Within r2SCAN, hcp Ru [P63/mmc] (+0.75% biaxial strain in the (0001) plane) is found to have a lowest zone-centre optic mode frequency (negative when imaginary) of 191.8 cm⁻¹.